Simulation summary

We ran r2SCAN+rVV10 on initially bare anatase TiO2(101), after adsorbing 5.2 HBr per nm² (1.16 nm² cell) and found that its mean Bader charge (added Br bonded to 1 Ti) is -0.53 e and its mean Br-Ti bond length (added Br bonded to 1 Ti) is 2.441 Å.

When HCl/In₂O₃(111) (bixbyite phase, coverage 5.1 nm⁻², clean starting surface) (1.78 nm² cell) is calculated with r2SCAN+rVV10 (remark: a rebuilt layer, which a real surface needn't reach), the mean Bader charge (added Cl bonded to 2 In) is -0.63 e and the mean Cl-In bond length (added Cl bonded to 2 In) is 2.627 Å.

When fluorinated monoclinic HfO2(001), with 7.6 bridging F per nm², after adsorbing 0.9 HF per nm² (1.05 nm² cell) is calculated with r2SCAN+rVV10 (remark: the starting surface has a lower form), the mean Bader charge (added F bonded to 1 Hf) is -0.71 e and the mean F-Hf bond length (added F bonded to 1 Hf) is 1.922 Å.

When O adsorbed on clean Cu(100), coverage 7.9 nm⁻² (1.01 nm² cell) is calculated with r2SCAN+rVV10, the mean Bader charge (added O bonded to 4 Cu) is -1.05 e and the mean O-Cu bond length (added O bonded to 4 Cu) is 1.916 Å.

We ran r2SCAN+rVV10 on initially bare Al(100), after adsorbing 6.3 H per nm² (1.27 nm² cell) and found that its mean Bader charge (added H bonded to 2 Al) is -0.85 e and its mean H-Al bond length (added H bonded to 2 Al) is 1.743 Å.

We ran r2SCAN+rVV10 on InP(110) (initially clean) + 2.0 HF(ads) per nm² (1.47 nm² cell) (remark: a rebuilt layer, which a real surface needn't reach) and found that its mean Bader charge (added H bonded to 1 P) is -0.49 e and its mean H-P bond length (added H bonded to 1 P) is 1.417 Å.

We ran r2SCAN+rVV10 on a rearranged NH₂- and NH-terminated amorphous Si₃N₄ surface at an adsorbed HF coverage of 5.2 nm⁻² (1.16 nm² cell) (remark: a rebuilt layer, which a real surface needn't reach; one patch of a glass that a learned potential made) and found that its mean Bader charge (added H bonded to 1 N) is 0.40 e and its mean H-N bond length (added H bonded to 1 N) is 1.012 Å.

When AlN(10-10), initially unterminated, after 1.1 N/nm² were exchanged for 3 Br each (0.93 nm² cell) is calculated with r2SCAN+rVV10, the mean Bader charge (added Br bonded to 1 Al) is -0.82 e and the mean Br-Al bond length (added Br bonded to 1 Al) is 2.304 Å.

When MgO(100) (initially clean) + 11.4 HF(ads) per nm² (1.41 nm² cell) is calculated with r2SCAN+rVV10 (remark: a rebuilt layer, which a real surface needn't reach), the mean Bader charge (added F bonded to 3 Mg) is -0.91 e and the mean F-Mg bond length (added F bonded to 3 Mg) is 2.004 Å.

When α-quartz SiO₂(0001) with an initial geminal silanol density of 9.7 OH nm⁻², following HCl adsorption at 0.7 nm⁻² (1.44 nm² cell) is calculated with r2SCAN+rVV10, the mean Bader charge (added Cl bonded to 1 H) is -0.44 e and the mean Cl-H bond length (added Cl bonded to 1 H) is 1.333 Å.

We ran r2SCAN+rVV10 on a rearranged OH-bearing amorphous InGaZnO₄ slab with 1.7 Cl atoms per nm² in place of OH (1.16 nm² cell) (remark: one patch of a glass that a learned potential made) and found that its mean Bader charge (added Cl bonded to 1 Ga) is -0.62 e and its mean Cl-Ga bond length (added Cl bonded to 1 Ga) is 2.158 Å.

When initially bare cubic TaN(100), after adsorbing 2.6 O per nm² (0.77 nm² cell) is calculated with r2SCAN+rVV10 (remark: a rebuilt layer, which a real surface needn't reach; r2SCAN+rVV10's magnetism here may be an artefact; the starting surface has a lower form), the mean Bader charge (added O bonded to 1 Ta) is -0.95 e and the mean O-Ta bond length (added O bonded to 1 Ta) is 1.714 Å.

When partially I-substituted Ge(111):H (one H per top Ge atom, 0.8 H nm⁻² exchanged for I) (1.25 nm² cell) is calculated with r2SCAN+rVV10, the mean Bader charge (added I bonded to 1 Ge) is -0.37 e and the mean I-Ge bond length (added I bonded to 1 Ge) is 2.568 Å.

We ran r2SCAN+rVV10 on the surface of amorphous Al₂O₃, initially clean, with HF adsorbed at an areal density of 5.4 nm⁻² (1.11 nm² cell) (remark: a rebuilt layer, which a real surface needn't reach; one patch of a glass that a learned potential made; the slab may be too thin) and found that its mean Bader charge (added H bonded to 1 O) is 0.63 e and its mean H-O bond length (added H bonded to 1 O) is 0.975 Å.

When Si₀.₅Ge₀.₅(100)-(2×1) bearing one H on each dimer atom, following adsorption of 2.4 HCl per square nanometre (1.23 nm² cell) is calculated with r2SCAN+rVV10 (remark: a rebuilt layer, which a real surface needn't reach; one random arrangement of the alloy), the mean Bader charge (added H bonded to 1 Ge) is -0.31 e and the mean H-Ge bond length (added H bonded to 1 Ge) is 1.535 Å.

We ran r2SCAN+rVV10 on a rearranged form of hydroxylated hexagonal La2O3(0001), with OH, after adsorbing 1.7 HF per nm² (1.20 nm² cell) (remark: a rebuilt layer, which a real surface needn't reach) and found that its mean Bader charge (added H bonded to 1 O) is 0.59 e and its mean H-O bond length (added H bonded to 1 O) is 0.983 Å.

When initially bare diamond(100), with symmetric dimers (2×1), after adsorbing 7.9 O per nm² (1.01 nm² cell) is calculated with r2SCAN+rVV10 (remark: a rebuilt layer, which a real surface needn't reach; r2SCAN+rVV10's magnetism here may be an artefact), the mean Bader charge (added O bonded to 2 C) is -0.89 e and the mean O-C bond length (added O bonded to 2 C) is 1.503 Å.

When HF/Y₂O₃(111) (bixbyite phase, coverage 0.5 nm⁻², clean starting surface) (1.94 nm² cell) is calculated with r2SCAN+rVV10, the mean Bader charge (added F bonded to 3 Y) is -0.86 e and the mean F-Y bond length (added F bonded to 3 Y) is 2.499 Å.

When H-terminated Si(111) (one H per top Si atom) with 0.9 HCl per nm² adsorbed (1.15 nm² cell) is calculated with r2SCAN+rVV10 (remark: a rebuilt layer, which a real surface needn't reach), the mean Bader charge (added Cl bonded to 1 Si) is -0.78 e and the mean Cl-Si bond length (added Cl bonded to 1 Si) is 2.089 Å.

When the hydroxylated (0001) surface of wurtzite ZnO, bearing 5.6 bridging OH per nm², after uptake of 0.9 HCl per nm² (1.08 nm² cell) is calculated with r2SCAN+rVV10 (remark: a rebuilt layer, which a real surface needn't reach; the polar slab has an unscreened field), the mean Bader charge (added Cl bonded to 3 Zn) is -0.70 e and the mean Cl-Zn bond length (added Cl bonded to 3 Zn) is 2.617 Å.

When initially bare Ru(0001), after adsorbing 1.3 F per nm² (0.76 nm² cell) is calculated with r2SCAN+rVV10, the mean Bader charge (added F bonded to 3 Ru, in an fcc hollow) is -0.67 e and the mean F-Ru bond length (added F bonded to 3 Ru, in an fcc hollow) is 2.248 Å.

When initially bare monoclinic ZrO2(-111), after replacing 10.5 O per nm² by 2 F each (1.33 nm² cell) is calculated with r2SCAN+rVV10 (remark: a rebuilt layer, which a real surface needn't reach), the mean Bader charge (added F bonded to 2 Zr) is -0.74 e and the mean F-Zr bond length (added F bonded to 2 Zr) is 2.130 Å.

When Cl adsorbed on clean Mo(110), coverage 10.7 nm⁻² (0.84 nm² cell) is calculated with r2SCAN+rVV10, the mean Bader charge (added Cl bonded to 3 Mo) is -0.54 e and the mean Cl-Mo bond length (added Cl bonded to 3 Mo) is 2.483 Å.

We ran r2SCAN+rVV10 on the GaN(0001) surface precovered with 3/4 ML OH and 1/4 ML H₂O atop Ga, with 1.0 HF per nm² then adsorbed (1.05 nm² cell) (remark: the polar slab has an unscreened field; the starting surface has a lower form) and found that its mean Bader charge (added H bonded to 1 O) is 0.66 e and its mean H-O bond length (added H bonded to 1 O) is 1.045 Å.

When hydroxylated β-Ga2O3(010), with 5.8 terminal OH and 5.8 bridging OH per nm², after adsorbing 2.9 HCl per nm² (1.37 nm² cell) is calculated with r2SCAN+rVV10, the mean Bader charge (added Cl bonded to 1 Ga) is -0.66 e and the mean Cl-Ga bond length (added Cl bonded to 1 Ga) is 2.273 Å.

We ran r2SCAN+rVV10 on Cl adsorbed on clean Pd(110), coverage 7.0 nm⁻² (0.86 nm² cell) (remark: its electronic state is in doubt; r2SCAN+rVV10's magnetism here may be an artefact) and found that its mean Bader charge (added Cl bonded to 2 Pd) is -0.41 e and its mean Cl-Pd bond length (added Cl bonded to 2 Pd) is 2.400 Å.

When the (010) surface of NiSi (indexed in Pnma with b as the shortest axis), initially clean, following adsorption of 28.3 hydrogen atoms per nm² (1.13 nm² cell) is calculated with r2SCAN+rVV10 (remark: a rebuilt layer, which a real surface needn't reach; the starting surface has a lower form), the mean Bader charge (added H bonded to 2 Ni) is -0.28 e and the mean H-Ni bond length (added H bonded to 2 Ni) is 1.632 Å.